Simulation summary

compound  case  theory  remark  ¹¹⁵In quadrupolar coupling constant C_Q [MHz]
a-InGaZnO$_4$ (low density, 5.24 g/cc)  In atom (bonded to 6 O; 2.71 Å from the defect) at interstitial H (charge +1; as a hydroxyl; nearest metals Zn at 2.4 Å, Zn at 2.4 Å, In at 2.7 Å, In at 2.7 Å and In at 2.7 Å)  LAK on r2SCAN geometries  such values missed their lab check, which had only other elements; a learned potential made the glass  -108